Simulation summary

CrZn2Te3 [Imm2] by PBE => formation energy -0.23 eV atom⁻¹